{"formula": "monoclinic In3Y2SbTe6", "sg": "Cm, #8", "xc": "GGA-PBEsol", "vt (polycrystal) [km/s]": 1.659, "θD from elastic constants [K]": 172.7}